HSEsol predicts that intermetallic Ti₂Al₃Pt₃ (R3̄m) (2 + 2 superlattice) has a volume of 14.8 Å³/atom. CHGNet 0.3.0 (machine-learned potential) gives Hg₂SeS (P4̄m2) (2 + 2 superlattice) a volume of 28.8 Å³/atom.